AsHS2 (space group Pna21, No. 33) | r2SCAN+rVV10 | electron effective mass along the b axis 1.1 m0 | electron mass parallel to the a-axis 1.4 m0 | me* along c 1.8 m0
Na3Sc2(BO3)3 (space group R-3c) | r²SCAN | conduction-band effective mass parallel to the ab plane 0.64 m0 | me* along c 0.61 m0
KCo(SO4)2 (space group P-1, No. 2) | r2SCAN+U | conduction-band effective mass at 9° from [110] 31 m0
NaP4N7 (space group Pmn21, No. 31) | r²SCAN | me* along c 0.54 m0 | electron effective mass along the b axis 4.6 m0 | electron mass parallel to the a-axis 5.4 m0
BaSr2Al2P4 (space group C2/m) | r2SCAN+rVV10 | electron effective mass along the b axis 0.17 m0 | electron mass 13° off the c-axis 0.99 m0 | electron mass in a direction 13° away from the perpendicular to the b–c plane 1.4 m0
C6H20N3O8P (space group P21, No. 4) | r2SCAN+rVV10 | electron effective mass along the b axis 12 m0 | electron mass 2° off the c-axis 40 m0
C12H8Cl2N2O5 (space group P-1, No. 2) | r2SCAN+rVV10 | electron effective mass m* along a direction tilted 9° from the reciprocal axis b* 42 m0
Rb2SrCaBr6 (space group P21/c) | r2SCAN+rVV10 | electron effective mass along the b axis 0.35 m0 | conduction-band effective mass normal to that direction 0.37 m0
BaBiO(AsO4) (space group P-1) | r²SCAN | electron effective mass at 23° from the b axis 0.60 m0 | electron effective mass at 21° from the a axis 0.79 m0 | electron effective mass in a direction tilted 21 degrees from the perpendicular to the ab plane 3.9 m0
RbC2O2 (space group C2/m, No. 12) | r²SCAN | me* along c 3.3 m0 | electron effective mass m* parallel to the reciprocal axis a* 6.5 m0 | electron effective mass along the b axis 12 m0
ordered Ge0.4375Si0.5625 (space group P1, No. 1) | r²SCAN | electron effective mass at 4° from the b axis 0.30 m0 | electron effective mass at 10° from the a axis 0.34 m0 | electron effective mass in a direction tilted 11 degrees from the perpendicular to the ab plane 0.35 m0
BiZn2VO6 (space group P-1) | r²SCAN | electron effective mass at 11° from the b axis 2.1 m0 | electron mass in a direction 5° away from the perpendicular to the b–c plane 7.0 m0 | electron effective mass in a direction tilted 11 degrees from the perpendicular to the ab plane 12 m0
BiAs3Se6 (space group P21/m, No. 11) | r2SCAN+rVV10 | electron effective mass along the b axis 0.13 m0 | electron mass in a direction 9° away from the perpendicular to the b–c plane 0.38 m0 | electron mass 9° off the c-axis 1.4 m0
SrCaCuO2Br2 (space group I4mm, No. 107) | r2SCAN+rVV10 | conduction-band effective mass parallel to the ab plane 0.79 m0
Sr6N3H2Cl (space group P-3m1, No. 164) | r²SCAN | conduction-band effective mass parallel to the ab plane 0.77 m0 | me* along c 1.4 m0
BaSn2S3 (space group C2/c, No. 15) | r2SCAN+rVV10 | conduction-band effective mass at 9° from [10−1] 0.27 m0 | electron effective mass along the b axis 0.36 m0 | conduction-band effective mass at 16° from [101] 0.50 m0